{"formula": "2H-silicon carbide", "sg": "P63mc", "case": "under uniaxial strain of -1.5% in the [11-20] direction", "expt.": "unstrained SiC (α, P63mc): hole mass = 1 m_e (weighted average)", "xc": "WC", "mh* (harmonic average over directions) [mₑ]": 0.684}
{"formula": "monoclinic ordered Sn0.25Si0.75S2", "sg": "C2", "case": "[010]–[001] shear strain: +5.4%", "xc": "PW91", "remark": "doubtful", "mh* (harmonic average over directions) [mₑ]": 1.538}
{"formula": "monoclinic Ge4S2SeTe", "sg": "Pm", "case": "biaxially strained by +1% in the (001) plane", "xc": "rev-vdW-DF2", "mh* (harmonic average over directions) [mₑ]": 0.838, "strain energy [meV atom⁻¹]": 1.220, "direction-averaged in-plane stress σip (positive for tension) [GPa]": 0.846}
{"formula": "bismuth sulfide (Bi2S3)", "case": "two-dimensional structure, biaxial in-plane strain ε = +2%", "xc": "SCAN", "mh* (harmonic average over directions) [mₑ]": 1.666}
{"formula": "cubic rubidium cadmium fluoride (RbCdF3)", "sg": "Pm-3m", "case": "at the lattice parameters of CsCdF3", "xc": "SCAN", "remark": "doubtful", "mh* (harmonic average over directions) [mₑ]": 0.957}
{"formula": "chalcopyrite magnesium germanium phosphide", "case": "at the lattice parameters of MgSiP2", "xc": "DFT (LDA)", "mh* (harmonic average over directions) [mₑ]": 0.256}
{"formula": "trigonal Be3Cd3S5Se", "sg": "P3m1", "xc": "DFT (r2SCAN)", "mh* (harmonic average over directions) [mₑ]": 0.616}
{"formula": "rhombohedral ordered Cs0.5Na0.5F", "sg": "R-3m", "case": "biaxially strained by +0.5% in the (0001) plane", "xc": "revPBE", "remark": "doubtful", "mh* (harmonic average over directions) [mₑ]": 3.284}
{"formula": "SnO", "sg": "Cmc21", "xc": "DFT (LDA)", "mh* (harmonic average over directions) [mₑ]": 0.761}
{"formula": "rhombohedral KNbO3", "sg": "R3m", "case": "-0.5% uniaxial strain along [11-20]", "xc": "RPBE", "remark": "doubtful", "mh* (harmonic average over directions) [mₑ]": 1.649}
{"formula": "trigonal Cd2MgSeTe2", "sg": "P3m1", "xc": "DFT (PBEsol)", "mh* (harmonic average over directions) [mₑ]": 0.211, "GH [GPa]": 14.06, "isotropic Young's modulus in the Voigt–Reuss–Hill (VRH) scheme [GPa]": 37.95, "C11 [GPa]": 66.24, "C12 [GPa]": 33.27}
{"formula": "tetragonal O3PbV", "case": "biaxially strained by +1.5% in the (001) plane", "xc": "DFT (r2SCAN)", "remark": "doubtful", "mh* (harmonic average over directions) [mₑ]": 7.482}
{"formula": "tetragonal Na2NbO6Ta", "sg": "P4/m", "xc": "mBJ", "remark": "doubtful", "mh* (harmonic average over directions) [mₑ]": 1.944}
{"formula": "trigonal GaIn3SSe3", "sg": "P3m1", "xc": "DFT (LDA)", "mh* (harmonic average over directions) [mₑ]": 0.135}
{"formula": "orthorhombic Au2Br3K", "sg": "Cmcm", "xc": "PBE+D3", "remark": "doubtful", "mh* (harmonic average over directions) [mₑ]": 0.921}
{"formula": "Sr2ZrHfO6", "sg": "P4mm", "xc": "DFT (PBEsol)", "remark": "doubtful", "mh* (harmonic average over directions) [mₑ]": 1.335}
{"formula": "orthorhombic GeO8SiSn2", "sg": "Cmm2", "case": "under biaxial strain of -3.6% in the (010) plane, other dimensions fixed", "xc": "DFT (PBEsol)", "mh* (harmonic average over directions) [mₑ]": 1.422, "strain energy [meV atom⁻¹]": 59.18, "direction-averaged in-plane stress σip (positive for tension) [GPa]": -27.31}
{"formula": "hexagonal O6PbPt2Sr", "sg": "P-6m2", "xc": "DFT (r2SCAN)", "remark": "doubtful", "mh* (harmonic average over directions) [mₑ]": 2.095}
{"formula": "orthorhombic O2PbSn", "sg": "Cmc21", "case": "external pressure of 4.5 GPa", "xc": "DFT (LDA)", "mh* (harmonic average over directions) [mₑ]": 1.652}
{"formula": "triclinic CdS4Sc2", "sg": "P1", "xc": "DFT (LDA)", "remark": "doubtful", "mh* (harmonic average over directions) [mₑ]": 1.405}
{"formula": "hexagonal lithium bismuthide (Li3Bi)", "sg": "P63/mmc", "xc": "PBE+D3", "mh* (harmonic average over directions) [mₑ]": 0.241}
{"formula": "In2GaAlO6", "sg": "R3", "xc": "PBE+D4", "mh* (harmonic average over directions) [mₑ]": 1.670}
{"formula": "cubic BiLi5O", "sg": "F-43m", "case": "external pressure of 4 GPa", "xc": "DFT (PBEsol)", "mh* (harmonic average over directions) [mₑ]": 0.170}
{"formula": "hexagonal cadmium selenide", "case": "external pressure of 6 GPa", "expt.": "CdSe (P63mc) at ambient pressure: hole mass = 0.6 m_e", "xc": "DFT (LDA)", "mh* (harmonic average over directions) [mₑ]": 0.158}